disordered RuO2 layer on Ru(0001), with 3.8 OH per nm² (a model of ruthenium's native oxide), reaction hexyne → C6H10* (in which the surface's O-H bond parts; hexyne = 3-hexyne), 1.57 nm² cell | r2SCAN+rVV10 (remark: one patch of a glass that a learned potential made; the saddle covers only part of the step) | Bader charge of the reacting H atom at the transition state 0.59 e